Computed values

r2SCAN predicts that a neutral As vacancy in rock-salt ScAs [Fm-3m] (32-atom cell) has an average outward displacement of the defect's nearest neighbors of 0.056 angstrom and a largest atomic shift in the host crystal of 0.056 angstrom.
PBEsol predicts that a neutral In-on-Al antisite in InGaAl2N4 [P-42m] (32-atom cell) has an average outward displacement of the defect's nearest neighbors of 0.208 angstrom and a largest atomic shift in the host crystal of 0.208 angstrom.
PBEsol predicts that a neutral O vacancy (next to 1 Li and 3 Mn) in Li2MgMn3O8 [R-3m] (28-atom cell) has an average outward displacement of the defect's nearest neighbors of 0.287 angstrom and a largest atomic shift in the host crystal of 1.046 angstrom.
PBE gives a neutral O vacancy in hexagonal silver oxide [P-3m1] (27-atom cell) an average outward displacement of the defect's nearest neighbors of -0.127 angstrom and a largest atomic shift in the host crystal of 0.129 angstrom.
PBEsol gives a neutral La vacancy in SrLaCuO4 [I4mm] (35-atom cell) an average outward displacement of the defect's nearest neighbors of 0.206 angstrom and a largest atomic shift in the host crystal of 0.297 angstrom.
r2SCAN gives a neutral Pb vacancy in lead chloride (PbCl2) [Fm-3m] (24-atom cell) an average outward displacement of the defect's nearest neighbors of 0.153 angstrom and a largest atomic shift in the host crystal of 0.153 angstrom.
PBE predicts that a neutral Ga-on-P antisite (next to 3 Ga and 1 In) in InGaP2 [Pmn2_1] (under -2.25% of biaxial strain in the (001) plane, 32-atom cell) has an average outward displacement of the defect's nearest neighbors of 0.054 angstrom and a largest atomic shift in the host crystal of 0.232 angstrom.
PBE predicts that a neutral C vacancy in 3C-silicon carbide [F-43m] (54-atom cell) has an average outward displacement of the defect's nearest neighbors of 0.018 angstrom and a largest atomic shift in the host crystal of 0.018 angstrom.
PBE predicts that a neutral In vacancy (site 1 of 3) in In3AlO6 [R3] (40-atom cell) has an average outward displacement of the defect's nearest neighbors of 0.171 angstrom and a largest atomic shift in the host crystal of 0.213 angstrom.
r2SCAN+D3(BJ) gives a neutral Se vacancy (next to 1 Hf and 2 Zr) in Hf2ZrSe6 [C2/m] (27-atom cell) an average outward displacement of the defect's nearest neighbors of 0.337 angstrom and a largest atomic shift in the host crystal of 0.356 angstrom.
r2SCAN predicts that a neutral Ir vacancy (next to 1 Al, 4 Be and 3 Ga) in Be2Ir4GaAl [R-3m] (32-atom cell) has an average outward displacement of the defect's nearest neighbors of -0.026 angstrom and a largest atomic shift in the host crystal of 0.135 angstrom.
r2SCAN gives a neutral Sb-on-Ga antisite (next to 1 As and 3 Sb) in Ga2AsSb [P3m1] (36-atom cell) an average outward displacement of the defect's nearest neighbors of 0.249 angstrom and a largest atomic shift in the host crystal of 0.337 angstrom.
r2SCAN gives a neutral Mg vacancy in perovskite potassium magnesium fluoride (40-atom cell) an average outward displacement of the defect's nearest neighbors of 0.075 angstrom and a largest atomic shift in the host crystal of 0.087 angstrom.
PBEsol predicts that a neutral Sn vacancy in TiSn3S8 [R-3m] (24-atom cell) has an average outward displacement of the defect's nearest neighbors of -0.169 angstrom and a largest atomic shift in the host crystal of 0.875 angstrom.
PBEsol gives a neutral As-on-Ga antisite (site 1 of 3) in GaAlAs2 [P3m1] (48-atom cell) an average outward displacement of the defect's nearest neighbors of 0.103 angstrom and a largest atomic shift in the host crystal of 0.118 angstrom.
PBE gives a neutral Al vacancy (site 1 of 2) in Sc3InAl2Sb6 [P4mm] (48-atom cell) an average outward displacement of the defect's nearest neighbors of 0.143 angstrom and a largest atomic shift in the host crystal of 0.225 angstrom.
PBE gives a neutral As-on-P antisite in CuAu-ordered Ga2PAs [P-4m2] (32-atom cell) an average outward displacement of the defect's nearest neighbors of 0.070 angstrom and a largest atomic shift in the host crystal of 0.070 angstrom.
PBEsol predicts that a neutral Ge vacancy in SnGeO4 [Pmn21] (24-atom cell) has an average outward displacement of the defect's nearest neighbors of 0.129 angstrom and a largest atomic shift in the host crystal of 0.311 angstrom.
PBEsol gives a neutral Ge vacancy (site 1 of 5) in SiGe5N8 [Pm] (28-atom cell) an average outward displacement of the defect's nearest neighbors of 0.010 angstrom and a largest atomic shift in the host crystal of 0.216 angstrom.
PBE+D3(BJ) gives a neutral S-on-Sn antisite in Janus SnSSe (under +0.8% of biaxial strain in the (0001) plane, 27-atom cell) an average outward displacement of the defect's nearest neighbors of -0.038 angstrom and a largest atomic shift in the host crystal of 0.175 angstrom.
PBE gives a neutral C vacancy (next to 2 Hf and 4 Zr) in HfZrC2 [P4/mmm] (32-atom cell) an average outward displacement of the defect's nearest neighbors of 0.079 angstrom and a largest atomic shift in the host crystal of 0.091 angstrom.
PBEsol predicts that a neutral Ga vacancy in GaVC2 [R3m] (28-atom cell) has an average outward displacement of the defect's nearest neighbors of 0.110 angstrom and a largest atomic shift in the host crystal of 0.171 angstrom.
r2SCAN gives a neutral Si vacancy (site 4 of 5) in Si5C4Ge [Cm] (30-atom cell) an average outward displacement of the defect's nearest neighbors of 0.356 angstrom and a largest atomic shift in the host crystal of 0.852 angstrom.
PBE predicts that a neutral Cd-on-Mn antisite in CdMnO2 [C2/m] (32-atom cell) has an average outward displacement of the defect's nearest neighbors of 0.121 angstrom and a largest atomic shift in the host crystal of 0.141 angstrom.
PBE predicts that a neutral In-on-Ca antisite in CaIn2As2 [P6_3/mmc] (30-atom cell) has an average outward displacement of the defect's nearest neighbors of -0.035 angstrom and a largest atomic shift in the host crystal of 0.037 angstrom.
PBE predicts that a neutral Ru-on-Mn antisite in Be4MnRu [P6_3mc] (36-atom cell) has an average outward displacement of the defect's nearest neighbors of 0.005 angstrom and a largest atomic shift in the host crystal of 0.035 angstrom.
PBE+D3(BJ) gives a neutral W vacancy (site 1 of 3) in W3MoSe8 [Pmm2] (24-atom cell) an average outward displacement of the defect's nearest neighbors of -0.036 angstrom and a largest atomic shift in the host crystal of 0.054 angstrom.
PBE+D3(BJ) predicts that a neutral Te vacancy (site 2 of 2) in indium monotelluride (InTe) [P-6m2] (32-atom cell) has an average outward displacement of the defect's nearest neighbors of -0.353 angstrom and a largest atomic shift in the host crystal of 0.360 angstrom.
PBEsol predicts that a neutral Zn vacancy in MgZnTe2 [P3m1] (36-atom cell) has an average outward displacement of the defect's nearest neighbors of -0.105 angstrom and a largest atomic shift in the host crystal of 0.375 angstrom.
rVV10 predicts that a neutral Te-on-Ge antisite (site 1 of 2) in GeBiSbTe4 [C2/m] (42-atom cell) has an average outward displacement of the defect's nearest neighbors of 0.113 angstrom and a largest atomic shift in the host crystal of 0.301 angstrom.
PBEsol gives a neutral Tl vacancy in Ti3TlC [Pm-3m] (35-atom cell) an average outward displacement of the defect's nearest neighbors of -0.032 angstrom and a largest atomic shift in the host crystal of 0.035 angstrom.
r2SCAN predicts that a neutral Ir vacancy in WTiIr2O8 [Immm] (24-atom cell) has an average outward displacement of the defect's nearest neighbors of 0.170 angstrom and a largest atomic shift in the host crystal of 0.256 angstrom.